Simulation summary

compound  space group  method  result
In2Al2Ga4As5N3  Pm  DFT-r2SCAN  average Ga nearest-neighbor distance 2.062 Å; average Al nearest-neighbor distance 1.891 Å
Ga2AsI  Cm  rVV10  average Ga nearest-neighbor distance 2.540 Å
In2Ga6As5N3  Pm  DFT-r2SCAN  average Ga nearest-neighbor distance 2.026 Å